Simulation summary

## diamond cubic Si, substitutional In impurity next to a substitutional Se impurity (In_Si–Se_Si), charge +1
r²SCAN results
remark: such values missed their lab check; one k-point can split like atoms by about 0.3 eV; the frozen core may make Si's shifts 10 to 20% too large
initial-state Si 2p binding-energy shift from the perfect crystal (mean over 3 atoms 3.1 Å from the defect's centre, the lower in value of 2 sorts there): -0.15 eV
initial-state Si 2p binding-energy shift from the perfect crystal (mean over 3 atoms 3.1 Å from the defect's centre, the higher in value of 2 sorts there): 1.20 eV
initial-state Si 2p binding-energy shift from the perfect crystal (mean over 5 atoms 4.0 Å from the defect's centre): 0.41 eV
initial-state Si 2p binding-energy shift from the perfect crystal (mean over 3 atoms 4.9 Å from the defect's centre, the lower in value of 2 sorts there): 0.14 eV
initial-state Si 2p binding-energy shift from the perfect crystal (mean over 3 atoms 4.9 Å from the defect's centre, the higher in value of 2 sorts there): 0.37 eV